When Sr2InRuO6 (space group C2/m) is calculated with DFT (r2SCAN), the incompressibility is 160 GPa.
We ran DFT (r2SCAN) on CaGeN2 (space group R-3m) and found that its incompressibility is 177 GPa.
When Sm2GeB2O8 (space group Pbcn) is calculated with DFT (r2SCAN), the incompressibility is 145 GPa.
When BaV4O8 (space group C2/m) is calculated with r2SCAN+U, the incompressibility is 79 GPa.
We ran DFT (r2SCAN) on Al2SiSe (space group I-42d) and found that its incompressibility is 65 GPa.
When Sc5SiSe4 (space group I4/m) is calculated with DFT-PBEsol, the incompressibility is 87 GPa.
We ran r2SCAN+rVV10 on Gd3As2Te (space group P-3m1) and found that its incompressibility is 75 GPa.
We ran r2SCAN+D4 on TiTeSe (space group P3m1) and found that its incompressibility is 30 GPa.
We ran r2SCAN+rVV10 on AgGe3Te4 (space group Pm) and found that its incompressibility is 46 GPa.
When freieslebenite PbAgSbS3 is calculated with DFT (r2SCAN), the incompressibility is 32 GPa.
When CdIn2Se4 (cadmium indium selenide) (space group I-42m) is calculated with DFT (r2SCAN), the incompressibility is 32 GPa.
We ran r2SCAN+rVV10 on ZnBeGe2As4 (space group I-4) and found that its incompressibility is 76 GPa.
When Cd2AgLi9 (space group P-1) is calculated with r2SCAN+rVV10, the incompressibility is 25 GPa.
When CdCu2GeTe3S (space group Cm) is calculated with DFT (r2SCAN), the incompressibility is 56 GPa.
We ran DFT (r2SCAN) on Co2VAl (space group Fm-3m) and found that its incompressibility is 206 GPa.
We ran DFT-PBEsol on TiHfC (space group C2/m) and found that its incompressibility is 137 GPa.
When InCu4Gd (space group F-43m) is calculated with DFT (r2SCAN), the incompressibility is 113 GPa.
We ran r2SCAN+rVV10 on NiNb4Si (space group P4/mcc) and found that its incompressibility is 204 GPa.
When HgZn2O3 (space group Fdd2) is calculated with DFT (r2SCAN), the incompressibility is 127 GPa.
We ran r2SCAN+rVV10 on Ta2HfTe6 (space group C2/m) and found that its incompressibility is 31 GPa.
When ZnCsP (space group P63/mmc) is calculated with DFT (r2SCAN), the incompressibility is 38 GPa.
When Rh3SmB (space group Pm-3m) is calculated with DFT (r2SCAN), the incompressibility is 189 GPa.
We ran DFT (r2SCAN) on ReIn8Mg7F40 (space group P-1) and found that its incompressibility is 81 GPa.
When Cu2BeGeTe4 (space group I-4) is calculated with r2SCAN+rVV10, the incompressibility is 60 GPa.